First-principles data

formula, system, method, remark, result
bixbyite indium sesquioxide, "S-on-O substitution (S_O), net spin 0 μB at charge +4 and 1 μB at charge +3, in a metastable form at charge +4", r²SCAN, "the same atoms are lower as another defect; one charge is never the lowest (negative U); one vibration describes it poorly; one charge would lose its carrier to a band; the carrier changes its orbital on the way; the host also self-traps holes; such barriers missed their lab check, and real ones can be far lower", classical capture barrier from the configuration-coordinate curves (hole capture at charge +3) 1.16 eV
pristine (010) facet of Pnma NiSi (smallest lattice constant b), "surface Si atom (bonded to 4 Ni and Si, and to O of the adsorbate; level with the adsorbate-free surface's top heavy atom) beside intact adsorbed MoOCl4, coverage 0.89 per nm²", r2SCAN on r2SCAN+rVV10 geometries, "the thin slab distorts; the surface is metastable, as it has a lower form; at best metastable, as a reacted form is lower", "Bader charge of Si (ground state) 1.02 e; Bader charge of Si (with the core hole, counting its charge) 0.37 e"
the gas-phase dissociation Pt(OAc)2⁺ → Pt(OAc) + OAc⁺ (rearranged), -, ωB97M-V//ωB97X-D3(BJ), not checked against measurements, dissociation energy at 0 K 3.57 eV
acetylacetone (enol) adsorbed on amorphous SiO2 with 4.1 OH per nm², "coverage 0.69 per nm², intact", RPA+rSE@PBEsol//r2SCAN+rVV10, "the same calculation in CCSD(T)-corrected RPA+rSE missed its lab check; one small patch, and a learned potential made the glass; the surface is metastable, as it has a lower form", adsorption energy (negative if bound) -1.10 eV
dissociation of adsorbed CH₂OH into adsorbed HCHO and H on Ru(101̄5), -, harmonic transition-state theory on RPBE//rev-vdW-DF2, -, "log10 of the forward rate constant in s⁻¹ (200 °C) 7.8; log10 of the forward rate constant in s⁻¹ (300 °C) 8.7; log10 of the forward rate constant in s⁻¹ (400 °C) 9.4; log10 of the backward rate constant in s⁻¹ (300 °C, per site at unit coverages) 2.8"
AlH₃(N(CH₃)₃)(ads) on Ir(111), -, r2SCAN+rVV10//rev-vdW-DF2, the same calculation in rev-vdW-DF2 missed its lab check on binding energies, harmonic free energy of adsorption at 10 Pa (200 °C) -3.94 eV; harmonic free energy of adsorption at 10 Pa (300 °C) -3.67 eV; harmonic free energy of adsorption at 10 Pa (400 °C) -3.41 eV
tetragonal (P42/nmc) ZrO₂:La with La at a cation-site fraction of 12.5% and compensating V_O at an O-site fraction of 3.12%, "clamped to the polar phase's (111) plane at -2% biaxial strain, in its own lowest orientation, one quasi-random Zr28La4O62 cell", r²SCAN, "not checked against measurements; the tetragonal cell is distorted, and is tetragonal only on average", calculated band gap (counting any defect levels) 4.35 eV
gas-phase formation of W(CH₃)Cl₅ and Al(CH₃)₂Cl from WCl₆ and Al(CH₃)₃ via ligand exchange, -, ωB97M-V//ωB97X-D3(BJ), -, Eckart tunneling factor at the highest transition state (100 °C) 1; Eckart tunneling factor at the highest transition state (200 °C) 1; Eckart tunneling factor at the highest transition state (300 °C) 1; Eckart tunneling factor at the highest transition state (400 °C) 1
surface step CH₃C(CH₂)N* + O* → CH₃C(CH)N* + OH* on the (110) face of molybdenum, -, harmonic transition-state theory on r2SCAN+rVV10//rev-vdW-DF2, the same calculation in rev-vdW-DF2 missed its lab check on barriers, "log10 of the forward rate constant in s⁻¹ (200 °C, per site at unit coverages) 0.2; log10 of the forward rate constant in s⁻¹ (300 °C, per site at unit coverages) 2.4; log10 of the forward rate constant in s⁻¹ (400 °C, per site at unit coverages) 4.0; log10 of the backward rate constant in s⁻¹ (300 °C, per site at unit coverages) 8.2"
pyridine adsorbed on bare TiN(100), "coverage 0.86 per nm², intact", r2SCAN+rVV10, -, shortest bond from adsorbate C to surface Ti 2.26 Å; shortest bond from adsorbate N to surface Ti 2.07 Å; largest change in C-C bond length on adsorption 0.089 Å; largest change in C-N bond length on adsorption 0.073 Å; largest change in C-H bond length on adsorption 0.010 Å
amorphous InGaZnO4 (cooled at 270 K/ps), "O atom (bonded to 1 Ga and 2 Zn; to 1 In, 1 Ga and 2 Zn without the defect; 2.66 Å from the defect) at an O vacancy holding one H (charge -1; as H on metal; the missing O was bonded to 2 In and 2 Ga; nearest metals Ga at 1.8 Å, Ga at 2.3 Å, In at 2.5 Å, Zn at 3.4 Å and In at 3.5 Å)", HSE06 on r2SCAN geometries, "such values missed their lab check; a learned potential made the glass; the structure isn't a minimum in HSE06; it may ionize in a larger cell; metals trap two of the electrons, and in HSE06 such forms are almost never as stable as charge +1; includes a lasting rearrangement of the glass; the sign means little, as η is near 1", quadrupole coupling C_Q of ¹⁷O 5.43 MHz
polar o-phase (Pca21) Hf₀.₅Zr₀.₅O₂ (100) film with 6 layers of metal ions and vacuum on both sides, "polar axis c, Hf and Zr in alternate planes, with 2 NH3 taken up on each face per 26 Å² cell", PBEsol on r2SCAN+rVV10 geometries, not checked against measurements; sensitive to the arrangement of H, vacuum level at the polarization's positive face minus that at its negative face -0.64 eV
"otherwise clean Si(001)-2×1, strained by −3.0% in its plane", "reaction SiH2Cl* → SiHCl* + H* (decomposition of an adsorbed fragment; the group's H moves to a surface Si atom that is two bonds from its site, and its Si atom bonds to a surface Si atom that is two bonds from its site) at the two atoms of one dimer (Si-SiH2Cl and Si-Cl), 2.22 nm² cell", rev-vdW-DF2//r2SCAN+rVV10, not checked against measurements, "reaction energy (to the product, at the best site found) -0.75 eV"
the gas-phase dissociation GeMe3(iPr)⁺ → GeMe3 + iPr⁺, -, ωB97M-V//ωB97X-D3(BJ), not checked against measurements, dissociation energy at 0 K 2.20 eV
gas-phase reaction WOF4(py) → WOF4 + pyridine, py: pyridine, a collision-limit estimate on PBE0-D3(BJ), not checked against measurements, log10 of an upper bound on the high-pressure rate constant in s⁻¹ (200 °C) 6.6; log10 of an upper bound on the high-pressure rate constant in s⁻¹ (300 °C) 8.7; log10 of an upper bound on the high-pressure rate constant in s⁻¹ (400 °C) 10.1
SiH₂I₂ adsorbed on the Si-terminated C54 TiSi₂(111) surface, -, rev-vdW-DF2, "a pose with a barely broken bond is lower; some starts fell apart, so it may be short-lived", zero-point energy change on adsorption 0.01 eV; net Bader charge on the adsorbate 0.00 e; work function change on adsorption (one adsorbate per 1.36 nm²) -0.33 eV; highest harmonic wavenumber of the adsorbate 2185 cm-1
the aqueous reaction H2O2 + Si(OH)3(OSiF(OH)2) → SiF(OH)2(OOH) + Si(OH)4, "undissociated molecules at 1 mol/L in pure water, no explicit solvent", ωB97M-V/SMD//B3LYP-D4, checked against only a few measurements, Gibbs energy of reaction at 25 °C 32.0 kJ/mol; electronic energy of reaction 36.3 kJ/mol
Cu(110) (clean surface), "reaction Hf(NMe2)4 → Hf(NMe2)3* + NMe2* (Hf(NMe2)4 = tetrakis(dimethylamido)hafnium) at a full inhibitor layer of butanethiol (bound by BuSH → C4H9S* + ½ H2; 5.6 per nm²), less one molecule per cell,, 1.08 nm² cell, gas at 10 Pa", transition-state theory on r2SCAN+rVV10, "not checked against measurements; a surface atom is drawn up, over an unknown barrier; from a constrained structure, not a true saddle; the inhibitors move aside, over an unknown barrier; with estimated vibrations", log10 of the prefactor of the reaction from the adsorbed state in s⁻¹ (250 °C) 9.9; log10 of the rate constant of the reaction from the adsorbed state in s⁻¹ (250 °C) -24.8
intermediate in the aqueous cleavage of the Si-O bond of Si(OCH3)2(CH2CH2CH3)-OCH3 by acid hydrolysis with H3O⁺, "3 further explicit waters, etchant at 1 mol/L, associative path; at this point: adduct", ωB97M-V/SMD//B3LYP-D4, -, Si-O Wiberg bond order (bond to the leaving group) 0.24; intrinsic atomic orbital charge on the central Si 1.77 e; intrinsic atomic orbital charge on the leaving O -0.56 e
gas-phase dissociation AuMe(CO) → Au(CO) + CH3, -, CCSD(T)//ωB97X-D3(BJ), not checked against measurements, bond dissociation energy at 0 K 3.49 eV
conversion of [ReO₃(OH)(H₂O)] to [ReO₃F(H₂O)₂] by uptake of one HF molecule in water, -, PBE0-D3(BJ)/SMD//B3LYP-D4 with no outer waters, "not checked against measurements, and ωB97M-V/SMD's mean absolute error on binding constants is 8.1 log units", log10 of the equilibrium constant at 25 °C 1.7
phosphorus-doped oxide (PSG) with 1 P per 8 Si (Si₃₂P₄O₇₄ cell), "reaction P-O + HF → P-F + H-O of one molecule with one P-O bond, at one 1.56 Å bond picked as typical, with the attacked P bonded to 4 O, and the leaving O to 1 P and 1 Si at an angle of 143° to the bond", PBE0-D3(BJ) on r2SCAN+rVV10 geometries, not checked against measurements; the glass is a bond-switching model, energy of the molecule beside the bond before it reacts (relative to the free gas and the empty glass) -0.53 eV
amorphous oxide of Ga and Zn in the atomic ratio 5:1, "Ga atom (neighbours O at 1.86, 1.88, 1.89 and 1.90 Å; nearest metal Ga at 2.95 Å; 4.06 Å from the defect) at an O vacancy (charge +1; the missing O was bonded to 3 Ga; nearest metals Ga at 1.9 Å, Ga at 2.1 Å, Ga at 2.2 Å, Zn at 2.9 Å and Ga at 3.0 Å)", r²SCAN, not checked against measurements; a learned potential made the glass; it may ionize in a larger cell; this method's Ga and In couplings were 30 to 70% too small in two measured radicals; the isotropic part lacks core polarization; this form is never the stable one in HSE06, isotropic ⁶⁹Ga hyperfine coupling 147 MHz; principal ⁶⁹Ga hyperfine value (smallest in size) 144 MHz; principal ⁶⁹Ga hyperfine value (middle in size) 144 MHz; principal ⁶⁹Ga hyperfine value (largest in size) 152 MHz
amorphous phase of In-Ga-Zn-O with 2:3:1 cation stoichiometry, "Ga atom (with a share of the trapped electrons; neighbours O at 1.95, 1.98 and 2.02 Å; nearest metal In at 2.84 Å; 4.28 Å from the defect) at an O vacancy holding one H (charge -1; as H on metal; the missing O was bonded to 1 In and 2 Ga; nearest metals Ga at 1.6 Å, Ga at 2.2 Å, In at 2.5 Å, Ga at 2.7 Å and Ga at 3.5 Å)", r²SCAN, "a learned potential made the glass; it may ionize in a larger cell; metals trap two of the electrons, and in HSE06 such forms are almost never as stable as charge +1", gain of s electrons in the atom's sphere (relative to the same atom without the defect) 0.17